When N on O's site next to N on O's site in HfO2 (Pca21) (charge +1, spin 1/2, on the O site with 3 Hf at a mean 2.10 Å and the O site with 3 Hf at a mean 2.10 Å, about C1 symmetry, nucleus: O with 4 Hf at 2.10 to 2.31 Å, 2.52 Å from the atom with the most spin) is calculated with hybrid DFT (HSE06) (remark: the electron may be partly the host's own), the ¹⁷O isotropic hyperfine coupling constant is -3.96 MHz, the ¹⁷O anisotropic hfi parameter (A∥ − a)/2 is -1.55 MHz, the eQV_zz/h at the ¹⁷O nucleus is -1.51 MHz, the asymmetry of the EFG tensor is 0.76, the local spin population from Voronoi analysis is 0.007 electrons and the atomic s spin population ρs (PAW sphere) is 0.001 electrons. When Hf on Zr's site next to Ta on Zr's site in monoclinic ZrO2 (P21/c) (charge 0, spin 1/2, about C1 symmetry, nucleus: O with 1 Ta at 2.04 Å and 2 Zr at 2.05 to 2.18 Å, 2.04 Å from the atom with the most spin) is calculated with hybrid DFT (HSE06), the ¹⁷O isotropic hyperfine coupling constant is 3.29 MHz, the ¹⁷O anisotropic hfi parameter (A∥ − a)/2 is -2.49 MHz, the eQV_zz/h at the ¹⁷O nucleus is -1.38 MHz, the asymmetry of the EFG tensor is 0.71 and the local spin population from Voronoi analysis is 0.028 electrons. When the germanium-fluorine pair (Ge_Al–F_O) in α-Al2O3 (#167) (charge -1, spin 1/2, about C1 symmetry, nucleus: O with 3 Al at 1.79 to 1.88 Å, 2.65 Å from the atom with the most spin) is calculated with hybrid DFT (HSE06) (remark: this charge is never the stable one), the ¹⁷O isotropic hyperfine coupling constant is -37.6 MHz, the ¹⁷O anisotropic hfi parameter (A∥ − a)/2 is -4.87 MHz, the eQV_zz/h at the ¹⁷O nucleus is 3.04 MHz, the asymmetry of the EFG tensor is 0.64, the local spin population from Voronoi analysis is 0.044 electrons and the atomic s spin population ρs (PAW sphere) is 0.004 electrons. When the silicon-nitrogen pair (Si_Hf–N_O) in hafnium zirconium oxide HfZrO4 (#7) (polar orthorhombic phase, Hf and Zr in alternate (001) planes, charge +2, spin 1/2, on the O site with 2 Hf and 2 Zr at a mean 2.19 Å, about C1 symmetry, nucleus: O with 1 Hf at 2.05 Å and 2 Zr at 2.05 to 2.13 Å, 2.87 Å from the atom with the most spin) is calculated with PBEsol on HSE06 geometries, the ¹⁷O isotropic hyperfine coupling constant is -3.33 MHz, the ¹⁷O anisotropic hfi parameter (A∥ − a)/2 is -1.43 MHz, the eQV_zz/h at the ¹⁷O nucleus is 1.20 MHz and the local spin population from Voronoi analysis is 0.008 electrons. We ran hybrid DFT (HSE06) on the zirconium-boron pair (Zr_Si–B_Si) in α-quartz SiO2 (#154) (charge 0, spin 1/2, about C1 symmetry, nucleus: O with 1 B at 1.48 Å and 1 Zr at 2.06 Å, with the most spin) and found that its ¹⁷O isotropic hyperfine coupling constant is -53.4 MHz, its ¹⁷O anisotropic hfi parameter (A∥ − a)/2 is -94.9 MHz, its eQV_zz/h at the ¹⁷O nucleus is -9.80 MHz, its asymmetry of the EFG tensor is 0.53, its local spin population from Voronoi analysis is 0.605 electrons and its atomic s spin population ρs (PAW sphere) is 0.011 electrons. We ran r²SCAN on HSE06 geometries on the sodium-nitrogen pair (Na_Mg–N_O) in rock-salt MgO (charge -1, spin 1/2, about C4v symmetry, nucleus: O with 6 Mg at 2.08 to 2.13 Å, 3.01 Å from the atom with the most spin, mean of 4 alike) (remark: in a test radical the isotropic part was over 25% off the all-electron value) and found that its ¹⁷O isotropic hyperfine coupling constant is 2.05 MHz and its ¹⁷O anisotropic hfi parameter (A∥ − a)/2 is -0.14 MHz. When the zinc-iron pair (Zn_Ga–Fe_Ga) in β-Ga2O3 (#12) (charge +2, spin 3, on the Ga site with 4 O at a mean 1.84 Å and the Ga site with 6 O at a mean 2.00 Å, about C1 symmetry, nucleus: O with 2 Ga at 1.82 to 1.96 Å and 1 Fe at 1.98 Å, 1.98 Å from the atom with the most spin) is calculated with PBEsol on HSE06 geometries (remark: the ground state is unsure; not a gapped ground state in this method), the ¹⁷O isotropic hyperfine coupling constant is -13.9 MHz, the ¹⁷O anisotropic hfi parameter (A∥ − a)/2 is -1.90 MHz, the eQV_zz/h at the ¹⁷O nucleus is 4.23 MHz and the local spin population from Voronoi analysis is 0.208 electrons. When the nitrogen-nitrogen pair (N_O–N_O) in HfSiO4 (#141) (charge +1, spin 1/2, about C1 symmetry, nucleus: O with 1 Si at 1.61 Å and 2 Hf at 2.13 to 2.30 Å, 2.83 Å from the atom with the most spin) is calculated with hybrid DFT (HSE06) (remark: a lower, rearranged state exists), the ¹⁷O isotropic hyperfine coupling constant is -3.24 MHz, the ¹⁷O anisotropic hfi parameter (A∥ − a)/2 is -2.70 MHz, the local spin population from Voronoi analysis is 0.014 electrons and the p-projected spin magnetization within the atom's PAW sphere is 0.012 electrons.